{"compound": "Cu self-diffusion along the Σ17 (410)[001] symmetric tilt grain boundary in fcc Cu", "method": "RPBE", "remark": "the same calculation in r2SCAN missed its lab check", "migration activation energy of Cu monovacancies along [001] [eV]": 0.32, "migration activation energy of Cu monovacancies along [1-40] [eV]": 0.57, "E_m(Cu_i) along [001], self-interstitial [eV]": 0.13}